Calculated properties

Crystal, Symmetry, Case, Method, Remark, (2-/-) level relative to the valence band maximum [eV]
HfO2, Pca21, "C atom occupying an O lattice site (C_O), Wyckoff 4a site, coordinated by 4 Hf and 3 O, mean neighbour distance 2.33 Å", G₀W₀@r²SCAN + r²SCAN relaxation energies, the host's gap may be too narrow; not converged with the cell's size; not checked against measurements, 3.20